Calculated properties

1. dimerized surface of NC–Si–Si–F units strained by +1.5%: VASP (PBE, half hole) N 1s core-level shift -1.20 eV